Computed values

| crystal | system | method | remark | result |
|---|---|---|---|---|
| O interstitial near the interface of SiO2 on the (0001) and (000-1) faces of 4H-SiC, model 3 | 0.7 Å into the amorphous SiO2 from interface 1, the Si face, (0001), of 4H-SiC against SiO2, bonded to 1 C + 1 Si at charge +2, bonded to 2 Si at charge -2 | HISS | one site in one model; a charge may be bound only by the small cell; the same calculation in HSE06 missed its lab check | effective correlation energy U (charge 0) 3.56 eV; effective correlation energy U (charge -1) -0.13 eV |
| an As vacancy near the interface of Al2O3 on In0.5Ga0.5As(110) | 3.1 Å into the In0.5Ga0.5As from interface 1, the upper (110) face of In0.5Ga0.5As against Al2O3, at a site bonded to 2 Ga + 2 In | TASK | one site in one model; not converged with the cell's size; the same calculation in HSE06 missed its lab check | effective correlation energy U (charge +2) -0.76 eV |
| interstitial oxygen near the interface of SiO2 with Si0.5Ge0.5(001) pseudomorphically strained to Si | Si0.5Ge0.5, 0.8 Å from interface 2, bonding to Si: 2 at charge 0, 2 at charge -2 | TASK | one site in one model; the defect moves or rebonds away from this site; not converged with the cell's size; its depth differs with its charge; the same calculation in HSE06 missed its lab check | effective correlation energy U (charge -1) -2.39 eV |
| O vacancy close to the o-HfO2(100)/a-Al2O3 heterointerface | 2.1 Å deep on the o-HfO2 side of interface 2, site bound to 3 Hf | HISS | one site in one model; the same calculation in HSE06 missed its lab check | effective correlation energy U (charge +1) 0.32 eV; effective correlation energy U (charge 0) 1.56 eV; effective correlation energy U (charge -1) -0.29 eV |
| an Al vacancy near the interface of Al2O3 on Al0.25Ga0.75N(0001) | 3.4 Å into the Al0.25Ga0.75N from interface 1, the Ga face, (0001), of Al0.25Ga0.75N against Al2O3, at a site bonded to 4 N | HSE06 | one site in one model; a broken-symmetry spin state; this method missed its lab check | effective correlation energy U (charge 0) 0.54 eV |
| Ga-on-Si substitution near the Si3N4/polar Al0.25Ga0.75N interfaces | a-Si3N4, 1.7 Å from interface 1 on metal-polar Al0.25Ga0.75N(0001), site with 4 N neighbours | HISS | one site in one model; involves a charge at which the stack's own anions bond to each other; the same calculation in HSE06 missed its lab check | effective correlation energy U (charge 0) 0.48 eV |
| interstitial Ga atom in the vicinity of the a-Al2O3/a-InGa3Zn2O8 interface | 1.3 Å into the amorphous InGa3Zn2O8 from interface 1, bonded to 4 O at charge +3, bonded to 1 Ga + 3 O at charge +1 | HSE06 | one site in one model; includes a wider rearrangement of the stack; the defect moves or rebonds away from this site; not converged with the cell's size; an unsure charge correction; this method missed its lab check | effective correlation energy U (charge +2) -2.23 eV |
| near-interface V_Ga at HfO2/GaAs(110) | depth 1.1 Å into GaAs from interface 2 (bottom GaAs(110)/HfO2 interface), bonded to 3 As and 1 O | HSE06 | one site in one model; includes a wider rearrangement of the stack; the defect moves or rebonds away from this site; not converged with the cell's size; this method missed its lab check | effective correlation energy U (charge -1) 1.44 eV; effective correlation energy U (charge -2) -1.18 eV |